When the (010) surface of In4GaTe3Se2 (space group R3m) (4.2 Å film) is calculated with HSE, the IP is 4.9 eV.

When the (010) facet of alumina (Al2O3) (space group C2/c) (11.5 Å thick layer) is calculated with HSE, the IP is 8.2 eV.

When the (100) facet of CaTaNO2 (space group I4/mcm) (5.4 Å thick layer) is calculated with HSE, the IP is 5.8 eV.

When the (100) surface of In5P3Sb2 (space group C2) (9.7 Å film) is calculated with LDA, the IP is 4.4 eV.

When Te substituting for S (next to 3 Zr) in a sheet of HfZr3S8 (1 in 24) is calculated with r²SCAN, the IP is 6.5 eV.

When the (0001) facet of hexagonal potassium bismuthide (space group P63/mmc) (10.9 Å thick layer) is calculated with GGA-PBEsol, the IP is 2.4 eV.

We ran HSEsol on a freestanding sheet of InGaS2Se (space group Cmc21) (1 layer thick) and found that its IP is 7.3 eV.

We ran r²SCAN+D3(BJ) on the (10-11) facet of tungsten dinitride (WN2) (space group P6422) (15.8 Å thick layer) and found that its IP is 5.5 eV.

When a freestanding sheet of SnSSe is calculated with HISS, the IP is 7.2 eV.

We ran GGA-PBEsol on the (100) surface of Cs2Rb2OAt2 (space group I4/mmm) (11.3 Å film) and found that its IP is 2.9 eV.

When a freestanding sheet of Nb2Sn3S6Se4 (space group Cm) (2L) is calculated with TASK (remark: doubtful), the IP is 5.6 eV.

When the (11-20) facet of MgCd2S2Te (space group P3m1) (4.2 Å thick layer) is calculated with GGA-PBEsol, the IP is 6.0 eV.

We ran HSE on the (010) surface of Ra2PdO3 (space group Immm) (8.2 Å film) (remark: doubtful: this k-mesh is coarse for a metal) and found that its IP is 3.6 eV.

When the (100) surface of BiSb3Se6 (space group P21/m) (11.4 Å film) is calculated with GGA-PBEsol, the IP is 5.1 eV.

We ran HSEsol+SOC on the (11-20) surface of BaCaAu2As2 (space group P-3m1) (11.1 Å film) and found that its IP is 3.7 eV.

We ran LDA on the (100) facet of Cd2Zn3S2Se3 (space group Imm2) (8.0 Å thick layer) and found that its IP is 5.8 eV.

We ran HSE06+D3 on a freestanding sheet of ZrPt2S2Se4 (space group Cm) (2L) (remark: doubtful) and found that its IP is 6.1 eV.

When the (100) facet of InAl2NP2 (space group I-4m2) (5.6 Å thick layer) is calculated with HISS, the IP is 5.2 eV.

We ran GGA-PBEsol on the (11-20) facet of KRuTeO6 (space group P312) (5.2 Å thick layer) (remark: not the ground state) and found that its IP is 5.1 eV.

When the (11-20) surface of Rb2MgFeH6 (space group P-3m1) (9.0 Å film) is calculated with LAK, the IP is 2.8 eV.

We ran LDA on the (11-20) facet of calcium nitride hydride (Ca2NH) (space group R-3m) (14.1 Å thick layer) and found that its IP is 3.2 eV.

We ran PBEsol+D3 on the (0001) facet of cesium nonachlorodibismuthate (Cs3Bi2Cl9) (space group P321) (9.4 Å thick layer) and found that its IP is 6.3 eV.

When the (110) facet of PbCO2Cl (space group C2/m) (8.3 Å thick layer) is calculated with HSE, the IP is 7.5 eV.

We ran r²SCAN on the (010) surface of Cu2CdSiS3Se (space group Cm) (15.5 Å film) and found that its IP is 5.7 eV.

We ran r²SCAN+D3(BJ)-ATM on the (110) surface of Sc2InAlN4 (space group P4/mmm) (6.7 Å film) and found that its IP is 4.0 eV.

We ran GGA-PBEsol on the (110) facet of CuSbTe (space group Pnma) (8.2 Å thick layer) and found that its IP is 4.8 eV.

When the (010) surface of PbCdSn2Te4 (space group C2/m) (8.8 Å film) is calculated with GGA-PBEsol, the IP is 4.5 eV.

When the (010) facet of Pb3CdSeTe3 (space group Amm2) (13.2 Å thick layer) is calculated with r²SCAN, the IP is 4.8 eV.

When a (11-20) thin film of Ba4CaTe5 (film thickness ~10 Å, {110}-oriented with respect to the parent cubic axes) is calculated with HSE, the IP is 4.5 eV.

We ran HISS+SOC on the (110) surface of GaAl2P3 (space group Cmc21) (7.6 Å film) and found that its IP is 6.5 eV.

When the (010) facet of CuNbO3 (space group P-1) (18.0 Å thick layer) is calculated with HISS, the IP is 6.4 eV.

When the (11-20) facet of MgCdZnSe3 (space group P3m1) (10.4 Å thick layer) is calculated with LDA, the IP is 6.0 eV.